{"compound": "the aqueous cleavage of the Si-N bond of Si(OH)2F-NHSiH3 (a cluster model of silicon nitride) by OH⁻ with N(CH3)4⁺", "system": "3 further explicit waters, etchant at 1 mol/L, its parts already together, associative path", "method": "r²SCAN-D4/SMD//B3LYP-D4", "remark": "this method missed its lab check; ωB97M-V's Si-N barriers are far below those from measured etch rates", "overall free-energy barrier ΔG‡ (25 °C, largest climb from the reactants or any earlier minimum) [kJ mol⁻¹]": 58.4, "log10(k_Eyring/s⁻¹) per bond at 25 °C with 1 mol/L pre-associated etchant": 2.6}
{"compound": "the aqueous cleavage of the Si-C bond of Si(OH)3-CH3 (a cluster model of a low-k organosilicate) by HF2⁻", "system": "4 further explicit waters, etchant at 1 mol/L, an alternative to the lowest path found, direct path with no adduct", "method": "ωB97M-V/C-PCM//B3LYP-D4", "remark": "this method missed its lab check", "overall free-energy barrier ΔG‡ (25 °C, largest climb from the reactants or any earlier minimum) [kJ mol⁻¹]": 164.6}
{"compound": "SiH-Si + HF₂⁻ reaction in water (Si–Si cleavage below the dimer, H-capped Si9 cluster of Si(100))", "system": "3 additional explicit water molecules, 1 M etchant, associative pathway, not the lowest path found", "method": "PBE0-D3(BJ)/SMD//B3LYP-D4", "remark": "this method missed its lab check; rough, as a constrained structure stands in for a saddle", "overall free-energy barrier ΔG‡ (25 °C, largest climb from the reactants or any earlier minimum) [kJ mol⁻¹]": 111.1}
{"compound": "NH₃-aided aqueous reaction of water with the SiO₂ model cluster Si(OH)F₂-OSi(OH)₃ that breaks the Si–O bond", "system": "explicit solvation by 3 further H2O, 1 mol dm⁻³ etchant, by an associative mechanism", "method": "ωB97M-V/SMD//B3LYP-D4", "remark": "this method missed its lab check", "overall free-energy barrier ΔG‡ (25 °C, largest climb from the reactants or any earlier minimum) [kJ mol⁻¹]": 56.7, "log10 of the per-bond transition state theory rate in s⁻¹ at 25 °C in 1 M etchant": 2.9, "decimal logarithm of the second-order Eyring rate coefficient per bond in dm³ mol⁻¹ s⁻¹ at 25 °C and infinite dilution": 8.5}
{"compound": "Ga-N bond-breaking step in wet etching of GaN (modeled by the GaF₂(H₂O)-NHGa(OH)₂(H₂O) cluster) by liquid water", "system": "hydrolysis pathway, in pure water, 3 extra water molecules treated explicitly", "method": "LC-ωPBE-D3(BJ)/SMD//B3LYP-D4", "remark": "this method missed its lab check; the metal has fewer neighbors than in many solids, so may react far more easily than its film; the metal may hold too few waters; ωB97M-V's barriers on metals are below measured ones; forms with a further bridge, which can be much lower, were left out", "overall free-energy barrier ΔG‡ (25 °C, largest climb from the reactants or any earlier minimum) [kJ mol⁻¹]": 57.2, "log10 of the pseudo-first-order Eyring rate constant per bond in s⁻¹ at 25 °C in pure water": 2.8}
{"compound": "oxidation of the germanium model compound GeH₂(OH)–GeH₃ at its Ge–Ge bond by the ClO⁻ anion in water", "system": "3 additional explicit water molecules, 1 M etchant, stepwise oxidation", "method": "ωB97M-V/C-PCM//B3LYP-D4", "remark": "this method missed its lab check; only the oxidant's O transfer was searched, and its Cl transfer may be much faster; ωB97M-V's barriers for Ge and SiGe are far above those from measured etch rates", "overall free-energy barrier ΔG‡ (25 °C, largest climb from the reactants or any earlier minimum) [kJ mol⁻¹]": 83.3, "log10 of the per-bond transition state theory rate in s⁻¹ at 25 °C in 1 M etchant": -1.8}
{"compound": "H₂PO₄⁻-mediated Si–N bond breaking in the SiH(OH)₂-NHSiH₃ cluster model of silicon nitride in water", "system": "3 additional explicit water molecules, 1 M etchant, associative pathway, not the lowest path found", "method": "r²SCAN-D4/SMD//B3LYP-D4", "remark": "this method missed its lab check; rough, as a constrained structure stands in for a saddle; ωB97M-V's Si-N barriers are far below those from measured etch rates", "overall free-energy barrier ΔG‡ (25 °C, largest climb from the reactants or any earlier minimum) [kJ mol⁻¹]": 60.0}
{"compound": "Zr-O bond-breaking step in wet etching of ZrO₂ (modeled by the Zr(OH)₃-OZr(OH)₃ cluster) by liquid water", "system": "hydrolysis pathway, in pure water, 6 extra water molecules treated explicitly", "method": "r²SCAN-D4/SMD//B3LYP-D4", "remark": "this method missed its lab check; the metal has fewer neighbors than in many solids, so may react far more easily than its film; the metal may hold too few waters; ωB97M-V's barriers on metals are below measured ones; forms with a further bridge, which can be much lower, were left out", "overall free-energy barrier ΔG‡ (25 °C, largest climb from the reactants or any earlier minimum) [kJ mol⁻¹]": 37.9, "log10 of the pseudo-first-order Eyring rate constant per bond in s⁻¹ at 25 °C in pure water": 6.2}
{"compound": "HF₂⁻-mediated Si–N bond breaking in the Si(OH)₃-NHSiH₃ cluster model of silicon nitride in water", "system": "explicit solvation by 2 further H2O, 1 mol dm⁻³ etchant, by an associative mechanism", "method": "ωB97M-V/C-PCM//B3LYP-D4", "remark": "this method missed its lab check; ωB97M-V's Si-N barriers are far below those from measured etch rates", "overall free-energy barrier ΔG‡ (25 °C, largest climb from the reactants or any earlier minimum) [kJ mol⁻¹]": 59.7, "log10 of the per-bond transition state theory rate in s⁻¹ at 25 °C in 1 M etchant": 2.3}
{"compound": "aqueous F⁻/NH₄⁺ cleavage of the Ge–Ge bond in Ge(GeH₃)₂(OH)–GeH₃, a cluster model for germanium", "system": "3 more waters included explicitly, 1 mol dm⁻³ etchant with its components already associated, proceeds directly with no adduct", "method": "LC-ωPBE-D3(BJ)/SMD//B3LYP-D4", "remark": "this method missed its lab check; ωB97M-V's barriers for Ge and SiGe are far above those from measured etch rates", "overall free-energy barrier ΔG‡ (25 °C, largest climb from the reactants or any earlier minimum) [kJ mol⁻¹]": 142.2, "log10(k_Eyring/s⁻¹) per bond at 25 °C with 1 mol/L pre-associated etchant": -12.1}
{"compound": "Ge-Ge bond oxidation of Ge(GeH₃)₂(OH)-GeH₃ (germanium cluster model) by H₂O₂ with HF in aqueous solution", "system": "3 extra explicit water molecules, etchant 1 M with components pre-complexed, non-lowest alternative, concerted one-step oxidation", "method": "r²SCAN-D4/SMD//B3LYP-D4", "remark": "this method missed its lab check; ωB97M-V's barriers for Ge and SiGe are far above those from measured etch rates", "overall free-energy barrier ΔG‡ (25 °C, largest climb from the reactants or any earlier minimum) [kJ mol⁻¹]": 80.5}
{"compound": "the aqueous cleavage of the Si-H bond of SiH2(CH3)-H (a cluster model of hydrogen-rich SiC or SiCO) by OH⁻", "system": "3 further explicit waters, etchant at 1 mol/L, associative path", "method": "PBE0-D3(BJ)/SMD//B3LYP-D4", "remark": "this method missed its lab check", "overall free-energy barrier ΔG‡ (25 °C, largest climb from the reactants or any earlier minimum) [kJ mol⁻¹]": 66.1, "log10 of the per-bond transition state theory rate in s⁻¹ at 25 °C in 1 M etchant": 1.2}
{"compound": "Ge-Si bond-breaking step in wet etching of SiGe (modeled by the GeH₂(SiH₃)-SiH₃ cluster) by liquid water", "system": "no further explicit waters, etchant at 1 mol/L, direct path with no adduct", "method": "PBE0-D3(BJ)/SMD//B3LYP-D4", "remark": "this method missed its lab check; ωB97M-V's barriers for Ge and SiGe are far above those from measured etch rates", "overall free-energy barrier ΔG‡ (25 °C, largest climb from the reactants or any earlier minimum) [kJ mol⁻¹]": 209.9, "log10 of the pseudo-first-order Eyring rate constant per bond in s⁻¹ at 25 °C in pure water": -24.0}
{"compound": "H₃PO₄-mediated Al–As bond scission in the AlAs model cluster AlCl₂(H₂O)-AsH₂ in water", "system": "explicit solvation by 3 extra H2O, etchant conc. 1 M, alternate mechanism to the lowest found, via initial addition of the new ligand to the metal", "method": "r²SCAN-D4/SMD//B3LYP-D4", "remark": "this method missed its lab check; the metal has fewer neighbors than in many solids, so may react far more easily than its film; the metal may hold too few waters; ωB97M-V's barriers on metals are below measured ones", "overall free-energy barrier ΔG‡ (25 °C, largest climb from the reactants or any earlier minimum) [kJ mol⁻¹]": 55.7}
{"compound": "Si–N bond cleavage in the silicon nitride cluster model Si(NH₂)(OH)₂-NHSiH₃ by HF with HCl in aqueous solution", "system": "microsolvated by 3 additional H2O, c(preassociated etchant) = 1 mol/L, associative path", "method": "PBE0-D3(BJ)/SMD//B3LYP-D4", "remark": "this method missed its lab check; probably overstates the barrier, as another protonated group would leave first; rough, as its top isn't a saddle; ωB97M-V's Si-N barriers are far below those from measured etch rates", "overall free-energy barrier ΔG‡ (25 °C, largest climb from the reactants or any earlier minimum) [kJ mol⁻¹]": 21.1, "log10(k_Eyring/s⁻¹) per bond at 25 °C with 1 mol/L pre-associated etchant": 9.1}
{"compound": "the aqueous cleavage of the Hf-O bond of Hf(OH)3-OHf(OH)3 (a cluster model of HfO2) by HF", "system": "4 further explicit waters, etchant at 1 mol/L, an alternative to the lowest path found, a path on which the metal first binds the new group", "method": "LC-ωPBE-D3(BJ)/SMD//B3LYP-D4", "remark": "this method missed its lab check; the metal has fewer neighbors than in many solids, so may react far more easily than its film; the metal may hold too few waters; ωB97M-V's barriers on metals are below measured ones; forms with a further bridge, which can be much lower, were left out", "overall free-energy barrier ΔG‡ (25 °C, largest climb from the reactants or any earlier minimum) [kJ mol⁻¹]": 59.1}